Computed values

r²SCAN+rVV10 predicts that fcc Pd(111) on top of orthorhombic MgB$_{7}$(011) has a minimum interfacial distance of 2.03 Å and an interface dipole of 0.414 eV.
r²SCAN+rVV10 predicts that monoclinic MoO$_{2}$(010) on top of cubic ZrO$_{2}$(111), fit 2 has a minimum interfacial distance of 1.81 Å and an interface dipole of 1.50 eV.
r²SCAN+rVV10 gives Heusler Co$_{2}$FeGa(111) on top of hexagonal BN(0001) a minimum interfacial distance of 2.15 Å and an interface dipole of 1.09 eV.
r²SCAN+rVV10 predicts that trigonal Sb$_{2}$Te(0001) on top of antiperovskite Sr$_{3}$BiN(100), fit 2 has a minimum interfacial distance of 2.05 Å and an interface dipole of 2.25 eV.